DFT results

Crystal & Space group & System & Functional & Remark & Result \\
\hline
β-gallium oxide & C2/m, monoclinic & aluminum atom occupying a gallium lattice site adjacent to a zinc atom occupying a gallium lattice site & PBE0 & - & binding energy of the complex (positive = bound) for Al$_{Ga}^{0}$ + Zn$_{Ga}^{+}$ ⇌ (Al$_{Ga}$–Zn$_{Ga}$)$^{+}$ 0.03 eV; binding energy of the complex (positive = bound) for Al$_{Ga}^{0}$ + Zn$_{Ga}^{0}$ ⇌ (Al$_{Ga}$–Zn$_{Ga}$)$^{0}$ 0.00 eV; binding energy of the complex (positive = bound) for Al$_{Ga}^{0}$ + Zn$_{Ga}^{-}$ ⇌ (Al$_{Ga}$–Zn$_{Ga}$)$^{-}$ 0.03 eV \\
hexagonal lanthanum oxide & - & germanium atom occupying a lanthanum lattice site adjacent to a silicon atom occupying a lanthanum lattice site & PBE0 & - & binding energy of the complex (positive = bound) for Ge$_{La}^{+}$ + Si$_{La}^{+}$ ⇌ (Ge$_{La}$–Si$_{La}$)$^{2+}$ -0.12 eV; binding energy of the complex (positive = bound) for Ge$_{La}^{-}$ + Si$_{La}^{+}$ ⇌ (Ge$_{La}$–Si$_{La}$)$^{0}$ 0.66 eV; binding energy of the complex (positive = bound) for Ge$_{La}^{3-}$ + Si$_{La}^{+}$ ⇌ (Ge$_{La}$–Si$_{La}$)$^{2-}$ 0.67 eV \\
wurtzite ZnO & P63mc & Li on Zn's site next to Si on Zn's site & r2SCAN meta-GGA & Li_Zn probably holds its hole too weakly here & binding energy of the complex (positive = bound) for Li$_{Zn}^{-}$ + Si$_{Zn}^{2+}$ ⇌ (Li$_{Zn}$–Si$_{Zn}$)$^{+}$ 1.05 eV \\
gallium nitride & - & arsenic atom occupying a nitrogen lattice site adjacent to a carbon atom occupying a nitrogen lattice site & HSE06 hybrid DFT & - & binding energy of the complex (positive = bound) for As$_{N}^{+}$ + C$_{N}^{+}$ + h⁺ ⇌ (As$_{N}$–C$_{N}$)$^{3+}$ 1.38 eV; binding energy of the complex (positive = bound) for As$_{N}^{+}$ + C$_{N}^{+}$ ⇌ (As$_{N}$–C$_{N}$)$^{2+}$ 1.28 eV; binding energy of the complex (positive = bound) for As$_{N}^{+}$ + C$_{N}^{0}$ ⇌ (As$_{N}$–C$_{N}$)$^{+}$ 1.29 eV; binding energy of the complex (positive = bound) for As$_{N}^{0}$ + C$_{N}^{0}$ ⇌ (As$_{N}$–C$_{N}$)$^{0}$ 0.66 eV; binding energy of the complex (positive = bound) for As$_{N}^{0}$ + C$_{N}^{-}$ ⇌ (As$_{N}$–C$_{N}$)$^{-}$ 0.00 eV \\
cadmium telluride & - & chlorine atom occupying a tellurium lattice site adjacent to a sodium atom occupying a cadmium lattice site & HSE06 hybrid DFT & - & binding energy of the complex (positive = bound) for Cl$_{Te}^{+}$ + Na$_{Cd}^{-}$ ⇌ (Cl$_{Te}$–Na$_{Cd}$)$^{0}$ 0.89 eV \\
beta-silicon nitride & P6$_{3}$/m, hexagonal & phosphorus atom occupying a silicon lattice site adjacent to antisite silicon on the nitrogen sublattice & HSE06 hybrid DFT & P_Si–Si_N(+2) can rearrange into a lower defect; the host may rearrange around P_Si–Si_N(+2); P_Si–Si_N can rearrange into a lower defect & binding energy of the complex (positive = bound) for P$_{Si}^{+}$ + Si$_{N}^{+}$ ⇌ (P$_{Si}$–Si$_{N}$)$^{2+}$ 0.38 eV \\
rhombohedral LaAlO3 & R-3c & vacancy of La next to interstitial H & HSE06 hybrid DFT & the host may rearrange around v_La–H_i(0) & binding energy of the complex (positive = bound) for neutral pair from neutral constituents 6.59 eV \\
4H-silicon carbide & - & sulfur atom occupying a carbon lattice site adjacent to a native carbon interstitial & r2SCAN meta-GGA & S_C–C_i(+3) is lower with its parts further apart; the host may rearrange around S_C–C_i(+3) & binding energy of the complex (positive = bound) for S$_{C}^{2+}$ + C$_{i}^{+}$ ⇌ (S$_{C}$–C$_{i}$)$^{3+}$ -1.79 eV \\
zinc telluride & - & chlorine atom occupying a tellurium lattice site adjacent to a chlorine atom occupying a tellurium lattice site & r2SCAN meta-GGA & - & binding energy of the complex (positive = bound) for Cl$_{Te}^{+}$ + Cl$_{Te}^{+}$ ⇌ (Cl$_{Te}$–Cl$_{Te}$)$^{2+}$ -0.21 eV \\
zinc-blende GaAs & F-43m & O on As's site next to Si on Ga's site & r2SCAN meta-GGA & the host may rearrange around O_As(-1) & binding energy of the complex (positive = bound) for O$_{As}^{-}$ + Si$_{Ga}^{+}$ ⇌ (O$_{As}$–Si$_{Ga}$)$^{0}$ 0.89 eV \\
germanium & - & substitutional arsenic impurity adjacent to a substitutional carbon impurity & HSE06 hybrid DFT & - & binding energy of the complex (positive = bound) for As$_{Ge}^{+}$ + C$_{Ge}^{0}$ ⇌ (As$_{Ge}$–C$_{Ge}$)$^{+}$ -0.40 eV; binding energy of the complex (positive = bound) for As$_{Ge}^{+}$ + C$_{Ge}^{0}$ + e⁻ ⇌ (As$_{Ge}$–C$_{Ge}$)$^{0}$ -0.03 eV; binding energy of the complex (positive = bound) for As$_{Ge}^{+}$ + C$_{Ge}^{0}$ + 2 e⁻ ⇌ (As$_{Ge}$–C$_{Ge}$)$^{-}$ 0.14 eV \\
monoclinic hafnium oxide & P2$_{1}$/c, monoclinic & sulfur atom occupying an oxygen lattice site adjacent to a native oxygen interstitial & r2SCAN meta-GGA & S_O–O_i(+4) has rearranged away from the named sites & binding energy of the complex (positive = bound) for S$_{O}^{4+}$ + O$_{i}^{0}$ ⇌ (S$_{O}$–O$_{i}$)$^{4+}$ 3.60 eV \\